First-principles data

Task: estimate the PBEsol result for Ba2AlGa3O8 (space group P1) (remark: doubtful: the cell and its end members may not have kept one structure).
Answer: mixing enthalpy with respect to C2 BaAl2O4 and C2 BaGa2O4 4.223 meV per atom

Q: What does SevenNet-0 (machine-learned potential) give for BaAlGaO4 (space group P1) (remark: doubtful: the cell and its end members may not have kept one structure)?
A: The mixing enthalpy with respect to C2 BaAl2O4 and C2 BaGa2O4 is 5.846 meV per atom.